SiO2 on Si(001), Si dangling bond (backed by three Si, a model of the Pb1 centre) near the interface, 0.6 Å into the Si from interface 2, total charge 0, reaction: Si-H + H2O → Si-OH + H2 / r2SCAN+rVV10 + transition-state theory with a kT/h prefactor (remark: one path at one site in one model; the products have a lower arrangement; not checked against measurements) / log10 of the zero-point-corrected reverse rate per second (at 125 °C) -5.8 / log10 of the zero-point-corrected reverse rate per second (at 400 °C) 2.1
Si dangling bond back-bonded to three O atoms near the interface of SiO2 on the polar (0001) and (000-1) faces of 4H-SiC, 4.6 Å into the amorphous SiO2 from interface 1, the Si face, (0001), of 4H-SiC against SiO2, total charge 0, reaction: Si• + HF → Si-F + H / r2SCAN+rVV10 + transition-state theory with a kT/h prefactor (remark: one path at one site in one model; the released atom ends up bonded, not free; an end point may not be fully relaxed; more than one step, with one saddle converged; not checked against measurements) / log10 of the zero-point-corrected reverse rate per second (at 125 °C) -38.0 / log10 of the zero-point-corrected reverse rate per second (at 400 °C) -17.0
near-interface oxygen vacancy in a-HfO2/a-SiO2, structural model 2, 1.2 Å into the amorphous SiO2 from interface 1, total charge 0, reaction: Si-Si + a free H atom → Si• + H-Si, or a bridge of H / r2SCAN + transition-state theory with a kT/h prefactor (remark: one path at one site in one model; not checked against measurements) / log10 of the zero-point-corrected reverse rate per second (at 125 °C) 6.2 / log10 of the zero-point-corrected reverse rate per second (at 400 °C) 9.2
oxygen vacancy near the a-Al2O3/a-InGa3Zn2O8 interface, 0.8 Å into the amorphous InGa3Zn2O8 from interface 2, total charge 0, reaction: the O vacancy + H2 → 2 H on its cations / RPBE + transition-state theory with a kT/h prefactor (remark: one path at one site in one model; not checked against measurements) / log10 of the zero-point-corrected reverse rate per second (at 125 °C) -1.8 / log10 of the zero-point-corrected reverse rate per second (at 400 °C) 4.5